{"formula": "Mo2SSeTe2", "sg": "R3m, rhombohedral", "case": "-2.4% biaxial strain in the (0001) plane", "xc": "rVV10", "mean in-plane stress, positive in tension [GPa]": -4.485}
{"formula": "Ti3AuN", "sg": "Pm-3m, cubic", "case": "+3% biaxial strain in the (001) plane, other dimensions held", "xc": "HISS", "remark": "doubtful", "mean in-plane stress, positive in tension [GPa]": 8.331}
{"formula": "Sc4La3BiO12", "sg": "P1, triclinic", "case": "+2% biaxial strain in the (001) plane, other dimensions held", "xc": "PBEsol", "mean in-plane stress, positive in tension [GPa]": 5.284}
{"formula": "TiGeO4", "sg": "I-4m2", "case": "-3.6% biaxial strain in the (110) plane, other dimensions held", "xc": "PBEsol", "mean in-plane stress, positive in tension [GPa]": -17.30}
{"formula": "MgGeO3", "sg": "P21/m, monoclinic", "case": "+2.4% biaxial strain in the (001) plane", "xc": "LDA", "mean in-plane stress, positive in tension [GPa]": 6.067}
{"formula": "Mo3WO12", "sg": "P1, triclinic", "case": "+3% biaxial strain in the (001) plane", "xc": "PBEsol", "remark": "doubtful: two programs disagree under PBEsol", "mean in-plane stress, positive in tension [GPa]": -0.475}
{"formula": "CdZn3Se2Te2", "sg": "Pm, monoclinic", "case": "-3.6% biaxial strain in the (010) plane, other dimensions held", "xc": "r²SCAN", "mean in-plane stress, positive in tension [GPa]": -5.220}
{"formula": "Bi2O2S", "sg": "P-3m1, trigonal", "case": "+2% biaxial strain in the (0001) plane", "xc": "SOGGA11", "mean in-plane stress, positive in tension [GPa]": 2.421}
{"formula": "TiSnPtS6", "sg": "R3", "case": "+2.4% biaxial strain in the (0001) plane, other dimensions held", "xc": "r2SCAN+D3(BJ)", "mean in-plane stress, positive in tension [GPa]": 3.591}